r2SCAN meta-GGA predicts that La2CuAgSi2 (#187) has a states at the Fermi level of 0.26 per eV per atom.

r2SCAN meta-GGA predicts that Sr3LaSi8 (#115) has a states at the Fermi level of 0.26 per eV per atom.